Computed values

compound	symmetry	case	functional	G₀W₀ mean hole effective mass m$_h$* [m_0]	lab value
rutile GeO$_2$	P4$_2$/mnm, No. 136	-	G0W0@r²SCAN, with spin-orbit coupling where it matters, averaged at 300 K, over all directions	1.43	-
SiC	Pbca	-	G0W0@r²SCAN, with spin-orbit coupling where it matters, averaged at 300 K, over all directions	0.81	SiC (α, hexagonal, P63mc): hole mass = 1 m_e
HfO$_2$	Pbcn, No. 60	start: r²SCAN, carriers: holes	G0W0@r²SCAN, with spin-orbit coupling where it matters, averaged at 300 K, over all directions	3.10	-
ordered GaSb$_{0.25}$As$_{0.75}$	P$\bar{4}$3m, No. 215	-	G0W0@r²SCAN, with spin-orbit coupling where it matters, averaged at 300 K, over all directions	0.34	-
Zn$_2$Sc$_3$SbS$_8$	R$\bar{3}$m, No. 166	start: r²SCAN, carriers: holes	G0W0@r²SCAN, with spin-orbit coupling where it matters, averaged at 300 K, over all directions	0.70	-
ordered In$_{0.5}$Ga$_{0.5}$As$_{0.5}$P$_{0.5}$	Pmm2, No. 25	start: r²SCAN, carriers: holes	G0W0@r²SCAN, with spin-orbit coupling where it matters, averaged at 300 K, over all directions	0.28	-
BiZn$_2$AlTe$_2$	P3m1, No. 156	start: r²SCAN, carriers: holes	G0W0@r²SCAN, with spin-orbit coupling where it matters, averaged at 300 K, over all directions	0.17	-
ordered BaIn$_{1.5}$Ga$_{0.5}$P$_2$	P3m1, No. 156	start: r²SCAN, carriers: holes	G0W0@r²SCAN, with spin-orbit coupling where it matters, averaged at 300 K, over all directions	0.18	-
BeGa$_2$S$_4$	I$\bar{4}$, No. 82	-	G0W0@r²SCAN, with spin-orbit coupling where it matters, averaged at 300 K, over all directions	0.89	-
Ca$_3$MgGe$_2$Te$_2$O$_{14}$	C2/m, No. 12	start: r²SCAN, carriers: holes	G0W0@r²SCAN, with spin-orbit coupling where it matters, averaged at 300 K, over all directions	1.67	-
Ra$_2$ZrO$_4$	I4/mmm, No. 139	-	G0W0@r²SCAN, with spin-orbit coupling where it matters, averaged at 300 K, over all directions	1.47	-
HfGe$_3$O$_8$	C2/m, No. 12	start: r²SCAN, carriers: holes	G0W0@r²SCAN, with spin-orbit coupling where it matters, averaged at 300 K, over all directions	1.75	-
SnO$_2$	Pbcn, No. 60	-	G0W0@r²SCAN, with spin-orbit coupling where it matters, averaged at 300 K, over all directions	2.65	-
Ca$_2$GeS$_4$	Pnma, No. 62	-	G0W0@r²SCAN, with spin-orbit coupling where it matters, averaged at 300 K, over all directions	1.86	-
TiSi$_{39}$C$_{40}$	Pm, No. 6	start: r²SCAN, carriers: holes	G0W0@r²SCAN, with spin-orbit coupling where it matters, averaged at 300 K, over all directions	1.67	-
PbNb$_2$O$_6$	P$\bar{3}$, No. 147	-	G0W0@r²SCAN, with spin-orbit coupling where it matters, averaged at 300 K, over all directions	0.75	-
TaRuP	F$\bar{4}$3m, No. 216	-	G0W0@r²SCAN, with spin-orbit coupling where it matters, averaged at 300 K, over all directions	0.72	-
HfW$_2$O$_8$	P$\bar{3}$m1, No. 164	start: r²SCAN, carriers: holes	G0W0@r²SCAN, with spin-orbit coupling where it matters, averaged at 300 K, over all directions	4.29	-
ordered Mg$_{0.2}$Zn$_{0.8}$Te	P3m1, No. 156	-	G0W0@r²SCAN, with spin-orbit coupling where it matters, averaged at 300 K, over all directions	0.58	-
Ca2SnGeTe4	Cmmm	start: r²SCAN, carriers: holes	G0W0@r²SCAN, with spin-orbit coupling where it matters, averaged at 300 K, over all directions	0.08	-
InAlO$_3$	R$\bar{3}$, No. 148	-	G0W0@r²SCAN, with spin-orbit coupling where it matters, averaged at 300 K, over all directions	2.31	-
ordered BaIn$_2$As$_{0.5}$P$_{1.5}$	P3m1, No. 156	start: r²SCAN, carriers: holes	G0W0@r²SCAN, with spin-orbit coupling where it matters, averaged at 300 K, over all directions	0.15	-
Sr3PbSeS3	P4/mmm	-	G0W0@r²SCAN, with spin-orbit coupling where it matters, averaged at 300 K, over all directions	0.16	-
MgGa$_2$N$_2$	R$\bar{3}$m, No. 166	start: r²SCAN, carriers: holes	G0W0@r²SCAN, with spin-orbit coupling where it matters, averaged at 300 K, over all directions	0.50	-
ThRuP$_8$	P$\bar{3}$1c, No. 163	start: r²SCAN, carriers: holes	G0W0@r²SCAN, with spin-orbit coupling where it matters, averaged at 300 K, over all directions	0.97	-
α-Al$_2$O$_3$	-	-	G0W0@r²SCAN, with spin-orbit coupling where it matters, averaged at 300 K, over all directions	3.46	-
chalcopyrite CdGeP2	I-42d	-	G0W0@r²SCAN, with spin-orbit coupling where it matters, averaged at 300 K, over all directions	0.33	-